Simulation summary

According to DFT-PBE, trigonal MoHfC (P3m1) has a ΔE_f of -0.45 eV atom⁻¹.
At the DFT-r2SCAN level, orthorhombic TaPb2ScO6 (Amm2) (under biaxial strain of +1% in the (001) plane) shows a volume per atom of 14.0 Å3/atom.